Calculated properties

| crystal | space group | system | functional | remark | result |
|---|---|---|---|---|---|
| alpha-quartz SiO2 | P3221 | As on Si's site next to C on Si's site, charge 0, spin 1/2, about C1 symmetry, nucleus: O with 1 C at 1.38 Å and 1 As at 1.90 Å, 1.9 Å from the atom with the most spin | HSE | this charge is never the stable one | net p-electron spin within the atom's projector augmented-wave sphere 0.237 electrons |
| diamond cubic silicon | - | substitutional gold complexed with interstitial carbon, charge 0, spin 3/2, about Cs symmetry, nucleus: Si with 4 Si at 2.32 to 2.36 Å, 3.39 Å from the atom with the most spin, mean of 2 alike | HSE | a state with opposed spins is lower; the ground state is unsure; the isotropic part lacks core polarization | isotropic ²⁹Si hyperfine parameter A_iso -13.4 MHz; ²⁹Si anisotropic HFCC A_aniso (A∥ = A_iso + 2A_aniso) -3.27 MHz |
| the gas-phase reaction TeH(NiPr2) → TeH(NHiPr) + propene | - | - | transition-state theory on CCSD(T)//PBE0-D3(BJ) | not checked against measurements | lg(k∞/s⁻¹) at T = 200 °C -15.5; lg(k∞/s⁻¹) at T = 300 °C -10.4; lg(k∞/s⁻¹) at T = 400 °C -6.8 |
| amorphous Al2O3 surface bearing 7.2 OH groups per nm² | - | reaction O-H* + HBpin → O-B(pin)* + H2 (HBpin = pinacolborane), in-plane cell area 1.11 nm², pressure of the gas 10 Pa | transition-state theory on ωB97M-V//r2SCAN+rVV10 | r2SCAN+rVV10 missed its lab check on sticking probabilities; a higher saddle may lie on the way; includes a surface proton's move; one patch of a glass that a learned potential made; other bonds change too; the slab has a lower form | Arrhenius activation energy of the reaction from the adsorbed state at 250 °C 0.96 eV; log10 of the surface reaction rate constant relative to the adsorbed state, k in s⁻¹, T = 250 °C 3.3 |